Q: What does LDA give for polar orthorhombic (Pca21) Hf0.5Zr0.5O2 with Sm on 6.25% of the cation sites and compensating vacancies on 1.56% of the O sites (σ = 0, Hf15Zr15Sm2O63 SQS (one configuration), homogeneous P reversal through Pbcm, O anions traversing the metal planes) (remark: not checked against measurements)?
A: The transition-state energy for polarization switching, relative to the initial polar state is 139.5 meV per formula unit, the E_reversed − E_initial (dopants fixed in place) is 3.7 meV per formula unit and the Ps along c (ΔP/2) is 65.9 μC/cm2.

Q: What does HSE06 (partly with r2SCAN force constants) + T-matrix and Boltzmann transport give for In on the B site (In_B) in boron nitride (space group F-43m, no. 216) (uncharged defects, concentration 1×10^20 cm^-3) (remark: the same calculation in r2SCAN missed its lab check; from a small supercell, whose images affect the defect strongly)?
A: The ⟨τph-def⁻¹⟩ at 3 THz (IFC perturbation only) is 0.17 ns⁻¹, the ⟨τph-def⁻¹⟩ at 4 THz (IFC perturbation only) is 0.56 ns⁻¹, the ⟨τph-def⁻¹⟩ at 6 THz (IFC perturbation only) is 3.6 ns⁻¹, the ⟨τph-def⁻¹⟩ at 8 THz (IFC perturbation only) is 17 ns⁻¹, the ⟨τph-def⁻¹⟩ at 12 THz (IFC perturbation only) is 200 ns⁻¹ and the ⟨τph-def⁻¹⟩ at 16 THz (IFC perturbation only) is 130 ns⁻¹.

Q: What does transition-state theory on r2SCAN-D4//PBE0-D3(BJ) give for the gas-phase reaction Ta(OMe)5 + H2S → Ta(OMe)4(SH) + MeOH (remark: not checked against measurements; the saddle lies below the separated products; the barrier from the reactants' complex may be much higher)?
A: The log10(k′/s⁻¹), with k′ the pseudo-first-order rate constant at 100 Pa co-reactant and 200 °C is 2.3, the log10(k′/s⁻¹), with k′ the pseudo-first-order rate constant at 100 Pa co-reactant and 300 °C is 2.2 and the log10(k′/s⁻¹), with k′ the pseudo-first-order rate constant at 100 Pa co-reactant and 400 °C is 2.2.

Q: What does r²SCAN give for the hcp Ru(0001) / Al-terminated θ-CuAl2(110) junction (ordered bottom → top, 3:1 lateral supercell, strained ≤2.3%, close-packed directions in parallel) (remark: an idealized interface)?
A: The interface interlayer spacing, Ru below, CuAl2 above is 1.77 angstrom, the minimum Ru-Al interatomic distance, lower Ru to upper CuAl2 is 2.46 angstrom and the minimum Ru-Cu interatomic distance, lower Ru to upper CuAl2 is 2.67 angstrom.

Task: estimate the r2SCAN on r2SCAN+rVV10 geometries result for a Cl atom (bonded to Hf; one of 4 alike) of intact adsorbed HfCl4 on NH2- and H-passivated Si(100)-2×1 (one of each per dimer, NH2 lining one side of the row and H the other) (surface coverage 0.85 nm⁻²).
Answer: ground-state QTAIM charge of Cl -0.63 e, final-state partial charge on Cl from Bader analysis, including the charge of the core hole 0.09 e, extra electrons in the adsorbate's Bader volumes with the core hole relative to the ground state (overestimate of charge transfer) 0.15 and difference between the highest and lowest initial-state Cl 2p3/2 shifts of like atoms 0.31 eV

Task: estimate the r²SCAN result for an In atom (with a share of the trapped electrons; neighbours O at 2.10, 2.15, 2.19 and 2.30 Å; nearest metal In at 2.91 Å; 2.0 Å from the defect) at an O vacancy holding one H (charge -1; as H on metal; the missing O was bonded to 3 In and 1 Ga; nearest metals In at 2.0 Å, Ga at 2.1 Å, In at 2.2 Å, In at 2.4 Å and Ga at 3.2 Å) in amorphous oxide of In and Ga in the atomic ratio 1:1 (remark: a learned potential made the glass; it may ionize in a larger cell; metals trap two of the electrons, and in HSE06 such forms are almost never as stable as charge +1).
Answer: defect-induced increase in the s-electron population of the atom's sphere 0.15

Q: What does scalar-relativistic PBE0 give for an isolated neutral Ti–In atom pair (CM-frame energies, classical scattering off the repulsive wall of the lowest electronic state found) (remark: not checked against measurements)?
A: The MTCS at 100 eV is 4.47 Å², the MTCS at 300 eV is 2.67 Å², the MTCS at 1000 eV is 1.41 Å² and the MTCS at 3000 eV is 0.726 Å².

Q: What does DD-RSH-CAM give for Si on N's site in ScAl7N8 (space group Cm) (an ordered alloy, on the 2a site with 4 Al neighbours at a mean 1.94 Å) (remark: a charge may not be stable; an unsure finite-size correction; the carriers may be the host's own; this method missed its lab check)?
A: The (7+/5+) level relative to the valence band maximum is 0.23 eV and the (7+/5+) level's depth below the conduction band minimum is 5.78 eV.

Task: estimate the ωB97M-V//ωB97X-D3(BJ) result for gaseous SiEt(NMe2) (name: (dimethylamido)(ethyl)silicon) (remark: not checked against measurements; more diffuse functions might bind the anion more; the ion is at best metastable).
Answer: adiabatic electron affinity (AEA) -0.18 eV and vertical detachment energy (VDE) of the anion 0.15 eV

Task: estimate the CCSD(T)//ωB97X-D3(BJ) result for the gas-phase ion-pair formation e⁻ + AlCl2(SH) → AlCl(SH)⁺ + Cl⁻ + e⁻ (remark: not checked against measurements).
Answer: thermochemical threshold at 0 K 8.94 eV

Q: What does r²SCAN give for Ta substituting for Sc at the (111) superlattice intrinsic stacking fault (SISF) in scandium trialuminide (space group Pm-3m, no. 221) (fault vector 1/3[-1-12]) (remark: not checked against measurements; the reference site may not be converged)?
A: The segregation energy at the site closest to the fault plane (negative = bound) is 0.052 eV, the minimum segregation energy among sites near the fault, negative if attractive is -0.046 eV and the change in fault energy per 1% of sites, estimated for a dilute random solid solution is 1.9 mJ/m².

Q: What does r2SCAN-D4//ωB97X-D3(BJ) give for the gas-phase dissociative ionization e⁻ + IrCl3(NH2) → IrCl3⁺ + NH2 + 2 e⁻ (remark: not checked against measurements; a ground state's spin is unsure)?
A: The thermochemical threshold at 0 K is 11.87 eV.